Simulation summary

compound & symmetry & system & theory & remark & result \\
\hline
ZrSiO4 & I41/amd & Al on Si's site next to interstitial H, charge +1, spin 1/2, about C1 symmetry, nucleus: O with 1 Al at 1.81 Å and 2 Zr at 2.23 to 2.34 Å, with the most spin & HSE06 & - & isotropic ¹⁷O hyperfine coupling a -48.4 MHz; axial ¹⁷O hyperfine coupling b (A∥ = a + 2b) -125 MHz; quadrupole coupling eQVzz/h of ¹⁷O -14.5 MHz; field-gradient asymmetry η 0.17; net spin on the atom (in its Voronoi cell) 0.841 electrons; net s spin on the atom (in its PAW sphere) 0.012 electrons \\
monoclinic zirconium dioxide & P2$_{1}$/c & $\mathrm{C_{O}}$–$\mathrm{Si_{Zr}}$ center, charge +3, spin 1/2, on the O site with 3 Zr at a mean 2.09 Å, about C1 symmetry, nucleus: O with 1 C at 1.33 Å and 2 Zr at 2.13 to 2.35 Å, 1.33 Å from the atom with the most spin & PBEsol on HSE06 geometries & - & isotropic ¹⁷O hyperfine coupling a -9.11 MHz; axial ¹⁷O hyperfine coupling b (A∥ = a + 2b) -20.2 MHz; quadrupole coupling eQVzz/h of ¹⁷O -6.71 MHz; net spin on the atom (in its Voronoi cell) 0.127 electrons \\
α-Al2O3 & R-3c & La on Al's site next to Zr on Al's site, charge +2, spin 1/2, about C1 symmetry, nucleus: O with 4 Al at 1.88 to 2.24 Å and 1 O at 2.09 Å, with the most spin & r2SCAN on HSE06 geometries & in a test radical the isotropic part was over 25% off the all-electron value & isotropic ¹⁷O hyperfine coupling a -76.8 MHz; axial ¹⁷O hyperfine coupling b (A∥ = a + 2b) -75.7 MHz \\
ordered Hf$_{0.5}$Zr$_{0.5}$O$_{2}$ & Pc & $\mathrm{Ga_{Hf}}$–$\mathrm{N_{O}}$ center, polar orthorhombic phase, Hf and Zr in alternate (001) planes, charge +1, spin 1/2, on the O site with 2 Hf and 1 Zr at a mean 2.11 Å, about C1 symmetry, nucleus: O with 1 N at 1.38 Å, 1 Hf at 2.14 Å and 1 Zr at 2.31 Å, 1.38 Å from the atom with the most spin & r2SCAN on HSE06 geometries & in a test radical the isotropic part was over 25% off the all-electron value & isotropic ¹⁷O hyperfine coupling a -21.0 MHz; axial ¹⁷O hyperfine coupling b (A∥ = a + 2b) -22.2 MHz \\
monoclinic hafnia & - & $\mathrm{S_{O}}$–$\mathrm{Sn_{Hf}}$ center, charge -1, spin 1/2, on the O site with 3 Hf at a mean 2.08 Å, about C1 symmetry, nucleus: O with 2 Hf at 2.01 to 2.09 Å and 1 Sn at 2.04 Å, 2.04 Å from the atom with the most spin & PBEsol on HSE06 geometries & this charge is never the stable one & isotropic ¹⁷O hyperfine coupling a -39.1 MHz; axial ¹⁷O hyperfine coupling b (A∥ = a + 2b) -5.93 MHz; quadrupole coupling eQVzz/h of ¹⁷O -1.96 MHz; net spin on the atom (in its Voronoi cell) 0.042 electrons \\
alpha-quartz silicon dioxide & - & $\mathrm{S_{O}}$–$\mathrm{Zr_{Si}}$ center, charge +3, spin 1/2, about C1 symmetry, nucleus: O with 2 Si at 1.59 to 1.64 Å, 3.88 Å from the atom with the most spin & HSE06 & - & isotropic ¹⁷O hyperfine coupling a -3.19 MHz; axial ¹⁷O hyperfine coupling b (A∥ = a + 2b) -0.71 MHz; quadrupole coupling eQVzz/h of ¹⁷O -5.69 MHz; field-gradient asymmetry η 0.21; net spin on the atom (in its Voronoi cell) 0.003 electrons; net p spin on the atom (in its PAW sphere) 0.003 electrons \\
magnesia & - & $\mathrm{Au_{Mg}}$ defect, charge +2, spin 1/2, about D4h symmetry, nucleus: O with 5 Mg at 2.08 to 2.13 Å and 1 Au at 2.21 Å, 2.21 Å from the atom with the most spin, mean of 2 alike & DD-PBE0 on HSE06 geometries & - & isotropic ¹⁷O hyperfine coupling a -81.4 MHz; axial ¹⁷O hyperfine coupling b (A∥ = a + 2b) -41.0 MHz; quadrupole coupling eQVzz/h of ¹⁷O -5.29 MHz; net spin on the atom (in its Voronoi cell) 0.238 electrons \\
HfSiO4 & I41/amd & Mn on Hf's site, charge -1, spin 2, about C2v symmetry, nucleus: O with 1 Si at 1.61 Å, 1 Hf at 2.07 Å and 1 Mn at 2.22 Å, 2.22 Å from the atom with the most spin, mean of 2 alike & r2SCAN on HSE06 geometries & in a test radical the isotropic part was over 25% off the all-electron value & isotropic ¹⁷O hyperfine coupling a -9.94 MHz; axial ¹⁷O hyperfine coupling b (A∥ = a + 2b) -2.05 MHz \\
β-Ga2O3 & C2/m & Os on Ga's site, charge +2, spin 3/2, on the Ga site with 6 O at a mean 2.00 Å, about Cs symmetry, nucleus: O with 2 Ga at 1.90 to 2.06 Å and 1 Os at 1.92 Å, 1.92 Å from the atom with the most spin, mean of 2 alike & DD-PBE0 on HSE06 geometries & - & isotropic ¹⁷O hyperfine coupling a -5.35 MHz; axial ¹⁷O hyperfine coupling b (A∥ = a + 2b) -5.74 MHz; quadrupole coupling eQVzz/h of ¹⁷O 4.76 MHz; net spin on the atom (in its Voronoi cell) 0.177 electrons \\
zinc(II) oxide & - & $\mathrm{Mn_{Zn}}$ defect, charge 0, spin 5/2, about C3v symmetry, nucleus: O with 4 Zn at 1.97 to 1.99 Å, 3.21 Å from the atom with the most spin & DD-PBE0 on HSE06 geometries & - & isotropic ¹⁷O hyperfine coupling a -0.61 MHz; axial ¹⁷O hyperfine coupling b (A∥ = a + 2b) -0.39 MHz; quadrupole coupling eQVzz/h of ¹⁷O 0.13 MHz; net spin on the atom (in its Voronoi cell) 0.005 electrons \\
rutile stannic oxide & - & $\mathrm{Ir_{Sn}}$ defect, charge +2, spin 1/2, about D2h symmetry, nucleus: O with 1 Ir at 1.87 Å and 2 Sn at 2.24 Å, 1.87 Å from the atom with the most spin, mean of 2 alike & DD-PBE0 on HSE06 geometries & - & isotropic ¹⁷O hyperfine coupling a 8.22 MHz; axial ¹⁷O hyperfine coupling b (A∥ = a + 2b) 18.1 MHz; quadrupole coupling eQVzz/h of ¹⁷O -3.31 MHz; net spin on the atom (in its Voronoi cell) -0.031 electrons \\